Compound  System  Method  Remark  Result
an O vacancy in amorphous InGaZnO4 (cooled at 270 K/ps)  168-atom sample no. 8, Fermi level at the conduction band minimum, against ½O2  DD-PBE0  a learned potential made the glass; not checked against measurements  formation energy E^f[X^q] of the lowest-energy site, q = 0 2.50 eV
interstitial H in a non-crystalline In-Ga-Zn mixed oxide (In:Ga:Zn = 2:3:1 by moles of metal)  174-atom sample no. 7, Fermi level at the conduction band minimum, against ½H2  HSE06 (relaxed in HSE06)  a learned potential made the glass; not checked against measurements  formation energy E^f[X^q] of the lowest-energy site, q = +1 -1.03 eV; formation energy at the most stable site in charge state -1 (hydride only at charge -1) 0.43 eV; defect formation energy at the lowest-energy site (q = -1, OH beside two trapped electrons) 0.26 eV